First-principles data

- KPrO2 (space group R-3m): HSE06 ρ_calc 4.84 g/cm^3, E_hull (compound itself excluded from the hull) -108 meV per atom
- Fe2TiO4 (space group C2/m): r2SCAN+U ρ_calc 4.49 g/cm^3, E_hull (compound itself excluded from the hull) 107 meV per atom; vs experimental value: Fe2TiO4 (ulvöspinel, Fd-3m): density 4.78 g/cm³ (specific gravity of mineral)
- BaAgP (space group P63/mmc): PBE ρ_calc 5.78 g/cm^3, E_hull (compound itself excluded from the hull) -67 meV per atom, E_coh 3.40 eV atom⁻¹
- RhSnS (space group P21/c): PBE ρ_calc 7.34 g/cm^3, E_hull (compound itself excluded from the hull) 7 meV per atom, E_coh 4.47 eV atom⁻¹, D(E_F) 0.02 per eV per atom
- CrVMoO7 (space group P-1): PBE ρ_calc 3.62 g/cm^3, E_hull (compound itself excluded from the hull) -27 meV per atom, E_coh 5.90 eV atom⁻¹
- Zn2SnGeN4 (space group I-42m): r2SCAN ρ_calc 6.38 g/cm^3, E_hull (compound itself excluded from the hull) 25 meV per atom, E_coh 3.84 eV atom⁻¹
- NaMnCl3 (space group I-4): r2SCAN+U ρ_calc 2.19 g/cm^3, E_hull (compound itself excluded from the hull) 159 meV per atom; vs experimental value: NaMnCl3 (ilmenite type, R-3): density 2.62 g/cm³ (293 K, immersion in toluene)
- Sc2CuGa3 (space group Pmm2): r2SCAN ρ_calc 5.90 g/cm^3, E_hull (compound itself excluded from the hull) 31 meV per atom, E_coh 4.01 eV atom⁻¹, D(E_F) 0.58 per eV per atom
- Li3Fe13Co4 (space group I4/mcm): r2SCAN ρ_calc 6.32 g/cm^3, E_hull (compound itself excluded from the hull) 328 meV per atom, E_coh 3.99 eV atom⁻¹, D(E_F) 0.50 per eV per atom
- VF4 (space group Pmna): r2SCAN+rVV10 ρ_calc 3.48 g/cm^3, E_hull (compound itself excluded from the hull) 10 meV per atom, E_coh 4.82 eV atom⁻¹; vs experimental value: VF4 (P21/c): cohesive energy 4.63 eV per atom (heats of formation); VF4 (hexagonal): density 3.25 g/cm³ (X-ray density)
- Na3BeICl4 (space group P4/nmm): PBE ρ_calc 2.38 g/cm^3, E_hull (compound itself excluded from the hull) 22 meV per atom, E_coh 3.15 eV atom⁻¹
- Ba2RuO3(BO3) (space group P63mc): r2SCAN ρ_calc 5.86 g/cm^3, E_hull (compound itself excluded from the hull) 56 meV per atom, E_coh 5.72 eV atom⁻¹
- YOs3B2 (space group P6/mmm): PBE ρ_calc 13.97 g/cm^3, E_coh 7.31 eV atom⁻¹, D(E_F) 0.48 per eV per atom
- BeAl2S4 (space group I-4): r2SCAN ρ_calc 2.37 g/cm^3, E_hull (compound itself excluded from the hull) 8 meV per atom, E_coh 4.50 eV atom⁻¹
- Ba3Ir4Pb4 (space group I-43m): r2SCAN ρ_calc 11.27 g/cm^3, E_hull (compound itself excluded from the hull) 155 meV per atom, E_coh 4.48 eV atom⁻¹, D(E_F) 0.79 per eV per atom
- LaMnSb (space group P4/nmm): r2SCAN ρ_calc 6.73 g/cm^3, E_hull (compound itself excluded from the hull) 277 meV per atom, E_coh 3.98 eV atom⁻¹, D(E_F) 0.62 per eV per atom